{"formula": "MgZn4S5", "sg": "R3m", "xc": "PET-OMAD-S+D3(BJ) (machine-learned potential)", "K0 [GPa]": 76}
{"formula": "CrB-type NbB", "sg": "Cmcm", "case": "+1.6% biaxial strain in the (001) plane, other dimensions held", "xc": "SevenNet-0 (machine-learned potential)", "strain energy Es [meV per atom]": 9.480, "mean in-plane stress (negative in compression) [GPa]": 7.864}
{"formula": "Rb2NaAuO", "sg": "P4/mmm", "xc": "MACE-MPA-0 (machine-learned potential)", "cell volume per atom [Å3/atom]": 29.4}
{"formula": "Si", "sg": "Ia-3", "case": "+1.5% biaxial strain in the (110) plane, other dimensions held", "xc": "spline MEAM (force field)", "lowest zone-center optical phonon frequency (negative if imaginary) [cm^-1]": -80.95}